Simulation summary

PBEsol run on ZrNiSi2 (space group Pmn21), (100) surface, 9.6 Å film finished: average nearest-neighbor distance ⟨dNN⟩ = 2.416 Å, film thickness (nucleus to nucleus) = 7.966 Å, closest atom–atom distance = 2.275 Å
r2SCAN run on CsCNS (space group No. 62), (100) slab, d_slab = 11.9 Å finished: average nearest-neighbor distance ⟨dNN⟩ = 1.791 Å, film thickness (nucleus to nucleus) = 11.65 Å, closest atom–atom distance = 1.184 Å
PBEsol run on scheelite-type CaSeO4, (001) slab, d_slab = 5.8 Å finished: average nearest-neighbor distance ⟨dNN⟩ = 1.777 Å, film thickness (nucleus to nucleus) = 4.764 Å, closest atom–atom distance = 1.652 Å
PBE run on Sn2CuAu, (10-10)-oriented slab, approx. thickness 8 Å, In instead of the outermost Sn finished: average nearest-neighbor distance ⟨dNN⟩ = 2.679 Å, thickness t measured between outermost atomic centres = 5.738 Å, distance from a substituent to the closest unsubstituted atom of the slab = 2.690 Å
r2SCAN+D3(BJ) run on HfZrTiS6 (space group R3), sheet, 2 layers finished: average nearest-neighbor distance ⟨dNN⟩ = 2.466 Å, thickness t measured between outermost atomic centres = 8.674 Å, average interlayer spacing = 5.822 Å
PBEsol run on MoZrN2 (space group No. 187), (11-20) slab, d_slab = 7.3 Å finished: average nearest-neighbor distance ⟨dNN⟩ = 2.101 Å, film thickness (nucleus to nucleus) = 6.095 Å, closest atom–atom distance = 1.985 Å
PBEsol run on EuMg2Bi2 (space group P-3m1), (0001) surface, 15.3 Å film finished: average nearest-neighbor distance ⟨dNN⟩ = 2.958 Å, film thickness (nucleus to nucleus) = 12.79 Å, closest atom–atom distance = 2.817 Å
PBE+D3(BJ) run on WTe2 (space group No. 31), 2D form, 2 monolayers finished: average nearest-neighbor distance ⟨dNN⟩ = 2.748 Å, thickness t measured between outermost atomic centres = 11.06 Å, average interlayer spacing = 6.871 Å
PBEsol run on O3-RhNaO2 (space group No. 166), (11-20) slab, d_slab = 4.7 Å finished: average nearest-neighbor distance ⟨dNN⟩ = 2.061 Å, film thickness (nucleus to nucleus) = 3.544 Å, closest atom–atom distance = 1.938 Å
PBE run on hcp Au (space group P63/mmc), (10-10) surface, 20.2 Å film finished: average nearest-neighbor distance ⟨dNN⟩ = 2.883 Å, film thickness (nucleus to nucleus) = 18.10 Å, closest atom–atom distance = 2.858 Å
PBEsol run on MoSi2-type Au2Al, (001) slab, d_slab = 4.4 Å finished: average nearest-neighbor distance ⟨dNN⟩ = 2.742 Å, film thickness (nucleus to nucleus) = 2.820 Å, closest atom–atom distance = 2.742 Å
PBEsol run on AlBNP (space group No. 8), (010) slab, d_slab = 6.1 Å finished: average nearest-neighbor distance ⟨dNN⟩ = 1.714 Å, film thickness (nucleus to nucleus) = 5.546 Å, closest atom–atom distance = 1.428 Å
PBE run on CuO (space group No. 131), (101) slab, d_slab = 10.2 Å finished: average nearest-neighbor distance ⟨dNN⟩ = 1.896 Å, film thickness (nucleus to nucleus) = 8.716 Å, closest atom–atom distance = 1.840 Å
PBE run on SnPbSe2 (space group No. 166), (11-20) slab, d_slab = 4.3 Å finished: average nearest-neighbor distance ⟨dNN⟩ = 2.790 Å, film thickness (nucleus to nucleus) = 2.018 Å, closest atom–atom distance = 2.764 Å
PBEsol run on TiHfSi4 (space group No. 22), (110) slab, d_slab = 4.2 Å finished: average nearest-neighbor distance ⟨dNN⟩ = 2.460 Å, film thickness (nucleus to nucleus) = 3.041 Å, closest atom–atom distance = 2.393 Å
PBEsol run on Cu2KRbO4 (space group No. 38), (010) slab, d_slab = 11.7 Å finished: average nearest-neighbor distance ⟨dNN⟩ = 2.028 Å, film thickness (nucleus to nucleus) = 9.532 Å, closest atom–atom distance = 1.818 Å
rev-vdW-DF2 run on MoWTe4 (space group C2/m), sheet, 1 layer finished: average nearest-neighbor distance ⟨dNN⟩ = 2.730 Å, thickness t measured between outermost atomic centres = 3.635 Å, lattice parameter a = 3.532 Å, b = 6.119 Å
PBE run on CaKCO3F (space group No. 187), (11-20) slab, d_slab = 5.2 Å finished: average nearest-neighbor distance ⟨dNN⟩ = 1.794 Å, film thickness (nucleus to nucleus) = 4.462 Å, closest atom–atom distance = 1.267 Å
PBE run on 2H-ScCuO2 (space group No. 194), (11-20) slab, d_slab = 4.9 Å finished: average nearest-neighbor distance ⟨dNN⟩ = 1.894 Å, film thickness (nucleus to nucleus) = 3.118 Å, closest atom–atom distance = 1.840 Å
PBEsol run on β-MoSi2, (0001) slab, d_slab = 11.0 Å finished: average nearest-neighbor distance ⟨dNN⟩ = 2.501 Å, film thickness (nucleus to nucleus) = 8.839 Å, closest atom–atom distance = 2.437 Å
rVV10 run on FeMnP2Te6 (space group No. 146), 2D form, layer number N = 1 finished: average nearest-neighbor distance ⟨dNN⟩ = 2.542 Å, thickness t measured between outermost atomic centres = 3.187 Å, lattice parameter a = 6.850 Å
r2SCAN run on AgCl, (001) film, about 11 Å thick, with Li for the outermost Ag finished: average nearest-neighbor distance ⟨dNN⟩ = 2.559 Å, thickness t measured between outermost atomic centres = 8.173 Å, distance from a substituent to the closest unsubstituted atom of the slab = 2.443 Å
r2SCAN run on WTiO5 (space group No. 31), (100) slab, d_slab = 7.6 Å finished: average nearest-neighbor distance ⟨dNN⟩ = 1.768 Å, film thickness (nucleus to nucleus) = 6.508 Å, closest atom–atom distance = 1.696 Å
PBEsol run on L12 FePd3 (space group No. 221), (111) slab, d_slab = 8.8 Å finished: average nearest-neighbor distance ⟨dNN⟩ = 2.604 Å, film thickness (nucleus to nucleus) = 6.641 Å, closest atom–atom distance = 2.595 Å
PBEsol run on arsenopyrite (FeAsS), (001) slab, d_slab = 10.5 Å (remark: doubtful) finished: average nearest-neighbor distance ⟨dNN⟩ = 2.191 Å, film thickness (nucleus to nucleus) = 8.740 Å, closest atom–atom distance = 2.109 Å
PBEsol run on NiGe (space group No. 166), (11-20) slab, d_slab = 7.0 Å finished: average nearest-neighbor distance ⟨dNN⟩ = 2.404 Å, film thickness (nucleus to nucleus) = 5.744 Å, closest atom–atom distance = 2.288 Å
PBEsol run on AlSc4N5 (space group No. 87), (110) slab, d_slab = 4.9 Å finished: average nearest-neighbor distance ⟨dNN⟩ = 2.033 Å, film thickness (nucleus to nucleus) = 3.637 Å, closest atom–atom distance = 2.015 Å
r2SCAN run on MoWSi4 (space group No. 65), (100) slab, d_slab = 9.0 Å finished: average nearest-neighbor distance ⟨dNN⟩ = 2.529 Å, film thickness (nucleus to nucleus) = 6.829 Å, closest atom–atom distance = 2.505 Å
PBE+D3(BJ) run on β-InSe (space group P63/mmc), sheet, 3 layers finished: average nearest-neighbor distance ⟨dNN⟩ = 2.661 Å, thickness t measured between outermost atomic centres = 22.13 Å, average interlayer spacing = 8.374 Å
PBEsol run on CrB-type NbB (space group Cmcm), (001) surface, 7.9 Å film finished: average nearest-neighbor distance ⟨dNN⟩ = 2.056 Å, film thickness (nucleus to nucleus) = 6.170 Å, closest atom–atom distance = 1.764 Å
PBEsol run on fcc Ni, (110) slab, d_slab = 4.9 Å finished: average nearest-neighbor distance ⟨dNN⟩ = 2.383 Å, film thickness (nucleus to nucleus) = 3.477 Å, closest atom–atom distance = 2.383 Å
PBE+D3(BJ) run on P2Se3 (space group No. 14), 2D form, 3 monolayers finished: average nearest-neighbor distance ⟨dNN⟩ = 2.306 Å, thickness t measured between outermost atomic centres = 12.72 Å, average interlayer spacing = 4.868 Å